Crystal; Symmetry; System; Functional; Remark; Surface formation energy [J/m^2]
AgTi2(001) surface; No. 139; 11.8 Å film; DFT-PBE; -; 2.97
NiO(101) surface; No. 131; 12.1 Å film; DFT (r2SCAN); doubtful: it includes the strain energy of another functional's geometry; 1.35
MgCdZn2O4; Amm2; (010) surface, 11.8 Å film; DFT-PBEsol; -; 2.44
δ′-Ti2N(001) surface; -; 4.4 Å film; optB86b-vdW; doubtful: it includes the strain energy of another functional's geometry; 2.02
Al2NiRh(110) surface; No. 123; 8.4 Å film; DFT-PBEsol; doubtful: it includes the strain energy of another functional's geometry; 1.88
Al2IrFe(110) surface; No. 225; 6.2 Å film; PET-OMat-S (machine-learned potential); -; 1.90
Fe6LiGe4(0001) surface; No. 166; 12.7 Å film; SevenNet-l3i5 (machine-learned potential); -; 1.31
ZnCuNi2(110) surface; No. 225; 4.0 Å film; DFT-PBEsol; -; 1.91
RuMnP2(010) surface; No. 26; 18.3 Å film; MACE-MPA-0 (machine-learned potential); -; 2.38
MoWNbSi6(100) surface; No. 42; 9.1 Å film; DFT (r2SCAN); doubtful: it includes the strain energy of another functional's geometry; 2.23
scheelite-type CaSeO4(001) surface; -; 8.7 Å film; DFT-PBEsol; -; 0.41
AlCoRuNb(110) surface; No. 99; 4.3 Å film; DFT (r2SCAN); doubtful: it includes the strain energy of another functional's geometry; 1.99
MoSi2C3(010) surface; No. 44; 19.3 Å film; PET-OMat-S (machine-learned potential); -; 1.59
B1 NaH(001) surface; -; 21.6 Å film; DFT (r2SCAN); doubtful: it includes the strain energy of another functional's geometry; 0.25
Ni2AsBi(11-20) surface; No. 187; 3.8 Å film; PET-OMat-S (machine-learned potential); -; 0.40
Al5Cu3Ru2(100) surface; No. 12; 18.2 Å film; DFT-PBEsol; -; 2.30
Au2Ni3(10-11) surface; No. 166; 7.0 Å film; EAM (force field); -; 1.35
Ni2BaAs2(001) surface; No. 12; 4.0 Å film; MACE-MPA-0 (machine-learned potential); -; 0.57
FeCo(010) surface; No. 65; 4.0 Å film; DFT (LDA); doubtful: it includes the strain energy of another functional's geometry; 2.75
hexagonal MoP(11-20) surface; -; 8.1 Å film; SevenNet-l3i5 (machine-learned potential); -; 1.72
Co4HfZrSi4; C2/m; (010) surface, 3.7 Å film; DFT-PBE; -; 2.33
Mg2Cu2SnSb; Pmn21; (100) surface, 4.3 Å film; vdW-DF-cx; doubtful: it includes the strain energy of another functional's geometry; 1.06
GaAlP2; P3m1; (11-20) surface, 9.6 Å film; PET-OMat-S (machine-learned potential); -; 0.74
chalcopyrite GaAgS2(110) surface; No. 122; 8.2 Å film; DFT (LDA); doubtful: it includes the strain energy of another functional's geometry; 0.56